Simulation summary

The etch step (*O)SiF3 + HF(g) + HF(g) → *OH + HF(g) + SiF4(g) (HF breaking the last Si-O back bond, with a second HF as the proton's relay; once the site has reacted with 2 HF) on (101) surface of α-cristobalite SiO2 with 4.9 fluorine atoms per square nanometer (1.63 nm² supercell) was studied in r2SCAN+rVV10, where its length of the new O-H bond in the product equals 0.97 Å.